Computed values

According to r2SCAN+rVV10, orthorhombic Rb2Se3 [Cmc21, no. 36] has a density of 4.10 g/cm³, an energy above competing phases of -39 meV/atom and a cohesive energy of 2.92 eV/atom.

According to DFT-r2SCAN, tetragonal Rb2MgCl4 [I4/mmm, no. 139] has a shear modulus of 11 GPa and a Young's modulus of 29 GPa.

At the r2SCAN+U level, triclinic Fe23O25 [P-1, no. 2] shows an energy of formation of -1.46 eV/atom.

At the r2SCAN+U level, Bi2FeGaO6 [P1] shows a net moment of 0.00 μB/atom.

According to DFT-HSE06, triclinic HgAlI4 [P-1, no. 2] has a theoretical band gap of 2.82 eV.

At the r2SCAN+rVV10 level, tetragonal Ba3O2 [I41md, no. 109] shows a density of 4.05 g/cm³, an energy above competing phases of 85 meV/atom, a cohesive energy of 4.65 eV/atom and a states at Fermi level of 0.18 per eV per atom.

According to DFT-r2SCAN, triclinic Bi7TaSi8O28 [P1, no. 1] has a bulk modulus of 79 GPa.

At the DFT-r2SCAN level, TiW7 [P4/mmm] shows an energy of formation of -0.07 eV/atom.

At the DFT-r2SCAN level, orthorhombic TaAl [Cmmm, no. 65] shows a shear modulus of 67 GPa and a Young's modulus of 178 GPa.

According to DFT-r2SCAN, a rock-salt strontium monoselenide(100) slab has a surface energy of 0.41 J/m2.

According to r2SCAN+rVV10, orthorhombic Sc3GeTe2 [Immm, no. 71] has a volume of 23.8 Å³/atom.

At the DFT-r2SCAN level, a monoclinic Fe2Co13(312) slab [C2/m, no. 12] shows a work function of 4.86 eV.

According to revTPSS, tetragonal Sc3C4 [P4/mnc, no. 128] has a volume of 12.0 Å³/atom.

According to DFT-r2SCAN, neutral v_Pd in orthorhombic TiPd3Al [Cmcm, no. 63] (Pd-rich limit) has a defect formation energy of 1.60 eV.

At the DFT-HSE06 level, rhombohedral Sr7ZnAl12O24Se2 [R3m, no. 160] shows a theoretical band gap of 3.91 eV.

At the HSEsol level, orthorhombic BiSc15Mo8O48 [Fmm2, no. 42] shows a net moment of 0.00 μB/atom.

At the DFT-r2SCAN level, an orthorhombic KTaB2O6(010) slab [Pmn21, no. 31] shows an adsorption energy of H2O on a metal or metalloid ion of -0.77 eV, an adsorption energy of NH3 on a metal or metalloid ion of -0.59 eV and an adsorption energy of H2O on a metal or metalloid ion less that of NH3 of -0.19 eV.

At the DFT-HSE06 level, triclinic ScMoO4 [P-1, no. 2] shows a theoretical least direct gap of 1.92 eV.

At the derived from HSE06, and from the study of doping limits (r2SCAN, against HSE06's band edges) level, orthorhombic AgPS [Pnma, no. 62] shows a span between the two doping limits of 1.54 eV.

According to DFT-r2SCAN, a hexagonal Nb2Mn3Al(10-11) slab [P63/mmc, no. 194] has a surface energy of 2.37 J/m2.

At the G0W0 from r2SCAN (with r2SCAN's spin-orbit coupling added) level, tetragonal Ge2SiSe6 [I-42d, no. 122] shows a theoretical least direct gap by G0W0 with spin-orbit coupling of 2.95 eV and a theoretical excess of the least direct gap over the band gap by G0W0 with spin-orbit coupling of 0.08 eV.

At the r2SCAN+U level, triclinic Ca8La8Co7MnNb8O48 [P1, no. 1] shows a bulk modulus of 157 GPa.

At the DFT-r2SCAN level, hexagonal YHgIn [P-62m, no. 189] shows a net moment of 0.00 μB/atom.

According to r2SCAN+rVV10, triclinic Sr2Sc2(B2O5)(BO3)2 [P-1, no. 2] has an elongation of the equilibrium shape of 1.2, a flatness of the equilibrium shape of 1.492, a share of the equilibrium shape on its main form of face of 25 %, a mean surface energy of the equilibrium shape of 1.02 J/m², a formation energy of a 5 nm particle of -3.114 eV per atom and a sphericity of the equilibrium shape of 0.88.